DFT results

NbMoSe4 (R3m), at 4 GPa
functional: r2SCAN+D3(BJ)
electronic DOS in a window of about ±0.4 eV centered on the Fermi energy: 0.365 states/eV per atom

HfV2SnS8 (P2/m, monoclinic), ferromagnetic (001) planes stacked antiferromagnetically
functional: SCAN+rVV10
electronic DOS in a window of about ±0.4 eV centered on the Fermi energy: 0.348 states/eV per atom
maximum spin magnetic moment on a single atom: 1.259 μB

LuCo3CuC (P6/mmm, hexagonal)
functional: TASK
electronic DOS in a window of about ±0.4 eV centered on the Fermi energy: 0.887 states/eV per atom

Ti7Rh6 (R-3m)
functional: DFT-PBEsol
electronic DOS in a window of about ±0.4 eV centered on the Fermi energy: 1.044 states/eV per atom

NbMn3Ga2C2 (P3m1), spins ferromagnetic
functional: DFT-PBEsol
electronic DOS in a window of about ±0.4 eV centered on the Fermi energy: 0.625 states/eV per atom
spin polarization around the Fermi energy: -11.70 %
maximum spin magnetic moment on a single atom: 2.133 μB

TcPdO4 (P21/c, monoclinic), ε_biax = +3% in the (001) plane, all other strains zero
functional: DFT-PBEsol
electronic DOS in a window of about ±0.4 eV centered on the Fermi energy: 0.596 states/eV per atom
mean in-plane normal stress in the tension-positive convention: 9.443 GPa

TaIrGe (P-42m)
functional: BLYP
electronic DOS in a window of about ±0.4 eV centered on the Fermi energy: 0.260 states/eV per atom

Mn4SnSe8 (R-3m), spins alternating (10-10) planes
functional: DFT-PBEsol
electronic DOS in a window of about ±0.4 eV centered on the Fermi energy: 0.582 states/eV per atom
spin polarization around the Fermi energy: 15.13 %
maximum spin magnetic moment on a single atom: 3.370 μB
energy referenced to the solution from a ferromagnetic initial guess: 23.18 meV per Mn atom

Ti3Ni2AgAl15 (Cm, monoclinic)
functional: GAM
electronic DOS in a window of about ±0.4 eV centered on the Fermi energy: 0.511 states/eV per atom

Zr4SnSe6Te4 (P3m1)
functional: hybrid DFT (HSE06)
electronic DOS in a window of about ±0.4 eV centered on the Fermi energy: 0.101 states/eV per atom

Hf2Zr3Se4Te6 (Cm), -3% uniaxial strain along [100]
functional: rev-vdW-DF2
electronic DOS in a window of about ±0.4 eV centered on the Fermi energy: 0.289 states/eV per atom
elastic strain energy: 4.836 meV per atom
uniaxial tensile stress (negative in compression): -1.907 GPa

HfNb5CrN7 (I4mm, tetragonal)
functional: OFR2
electronic DOS in a window of about ±0.4 eV centered on the Fermi energy: 0.413 states/eV per atom
spin polarization around the Fermi energy: 9.46 %
maximum spin magnetic moment on a single atom: 2.807 μB

MoWIr6Ge8 (R3, rhombohedral)
functional: BEEF-vdW
electronic DOS in a window of about ±0.4 eV centered on the Fermi energy: 0.483 states/eV per atom

InZrN2 (Imma)
functional: MS-B86bl
electronic DOS in a window of about ±0.4 eV centered on the Fermi energy: 0.281 states/eV per atom

Rh4AuMg3 (I41/amd), at 2.5 GPa
functional: DFT-PBEsol
electronic DOS in a window of about ±0.4 eV centered on the Fermi energy: 0.831 states/eV per atom

EuNi4Sb2 (I4/mcm)
functional: HSE12s
electronic DOS in a window of about ±0.4 eV centered on the Fermi energy: 0.418 states/eV per atom
spin polarization around the Fermi energy: -10.56 %
maximum spin magnetic moment on a single atom: 6.986 μB

Y5O7 (C2/m, monoclinic)
functional: r2SCAN+SOC
electronic DOS in a window of about ±0.4 eV centered on the Fermi energy: 0.124 states/eV per atom

PuTl3 (Pm-3m, cubic)
functional: DFT (r2SCAN)
electronic DOS in a window of about ±0.4 eV centered on the Fermi energy: 1.542 states/eV per atom
maximum spin magnetic moment on a single atom: 5.615 μB

IrAlO4 (I41md)
functional: DFT (LDA)
electronic DOS in a window of about ±0.4 eV centered on the Fermi energy: 0.334 states/eV per atom

InBi4Se7 (P-3m1, trigonal), biaxial ε_∥ = -1%, (0001) plane
functional: r2SCAN+rVV10
remark: doubtful: the average over energy may be far from the value at the Fermi level itself, and can even change the other way
electronic DOS in a window of about ±0.4 eV centered on the Fermi energy: 0.232 states/eV per atom

SrWO3 (Pm-3m)
functional: DFT-PBEsol
electronic DOS in a window of about ±0.4 eV centered on the Fermi energy: 0.328 states/eV per atom

HfTiCo2B6 (C2/m, monoclinic), under an applied pressure of 5 GPa
functional: DFT-PBEsol
electronic DOS in a window of about ±0.4 eV centered on the Fermi energy: 0.267 states/eV per atom

In2GaAs3 (C2/m, monoclinic), biaxial ε_∥ = -1%, (001) plane
functional: DFT-PBEsol
electronic DOS in a window of about ±0.4 eV centered on the Fermi energy: 0.329 states/eV per atom
elastic strain energy: 2.272 meV per atom
mean in-plane normal stress in the tension-positive convention: -1.703 GPa

Sr3TiFe2O9 (P4/mmm, tetragonal)
functional: rSCAN
electronic DOS in a window of about ±0.4 eV centered on the Fermi energy: 0.111 states/eV per atom
spin polarization around the Fermi energy: 24.97 %
maximum spin magnetic moment on a single atom: 3.406 μB

CoAu2CuSn2 (C2/m, monoclinic)
functional: DFT (r2SCAN)
electronic DOS in a window of about ±0.4 eV centered on the Fermi energy: 0.554 states/eV per atom
maximum spin magnetic moment on a single atom: 1.447 μB

Hf5TiC2N4 (C2/m, monoclinic), biaxial ε_∥ = +1.5%, (001) plane
functional: DFT (LDA)
electronic DOS in a window of about ±0.4 eV centered on the Fermi energy: 0.292 states/eV per atom

TiMnV4Mo2 (Pmmn, orthorhombic), biaxial ε_∥ = -0.8%, (001) plane
functional: DFT (r2SCAN)
electronic DOS in a window of about ±0.4 eV centered on the Fermi energy: 1.021 states/eV per atom
elastic strain energy: 1.639 meV per atom
mean in-plane normal stress in the tension-positive convention: -2.258 GPa

AgAlSe2 (Amm2, orthorhombic)
functional: r2SCAN+D4
electronic DOS in a window of about ±0.4 eV centered on the Fermi energy: 0.134 states/eV per atom

TiFe6Ge4Si2 (P6/mmm)
functional: HSE12s
remark: doubtful: this method may have relaxed the cell to another structure than the given one
electronic DOS in a window of about ±0.4 eV centered on the Fermi energy: 0.254 states/eV per atom
maximum spin magnetic moment on a single atom: 3.213 μB

Pd5Bi (Cmme, orthorhombic), ε = +2.25% along [100], all other strain components zero
functional: DFT-PBEsol
electronic DOS in a window of about ±0.4 eV centered on the Fermi energy: 0.821 states/eV per atom
elastic strain energy: 5.675 meV per atom
uniaxial tensile stress (negative in compression): 4.832 GPa

MoSeTe (Pm, monoclinic), ε_biax = -1.5% in the (001) plane, all other strains zero
functional: MS1
electronic DOS in a window of about ±0.4 eV centered on the Fermi energy: 0.267 states/eV per atom

Ni6Pd2Sn3Sb (Pmm2, orthorhombic), ε = +1% along [001], all other strain components zero
functional: DFT (LDA)
electronic DOS in a window of about ±0.4 eV centered on the Fermi energy: 0.663 states/eV per atom